Simulation summary

| Crystal | Symmetry | Theory | Computed band gap [eV] |
|---|---|---|---|
| Mg2B24C | P-4n2, #118 | HSE06 | 3.4 |
| La2RuPd3Ge4 | P-4m2 | r²SCAN | 0.0 |
| KTlCdF6 | P312, #149 | HSE06 | 5.1 |
| Ba3EuTa2O9 | P-3m1, #164 | HSE06 | 0.8 |
| AgTiTeO6 | C2/c, #15 | r²SCAN | 0.6 |
| Sc3Pt2Si3 | Cmcm, #63 | r²SCAN | 0.0 |
| Ti6CrRh5 | Cmmm, #65 | r²SCAN | 0.0 |
| C12H9Br2NO2S | P-1, #2 | HSE06 | 4.2 |